{"compound": "GaAl₅P₄As₂", "space_group": "Cm", "system": "biaxial ε∥ = -1%, (001) plane", "method": "DFT-r2SCAN", "electron effective mass [m₀]": 0.41}
{"compound": "In₃Al₂P₄As", "space_group": "R3m", "method": "DFT-PBEsol", "electron effective mass [m₀]": 0.09}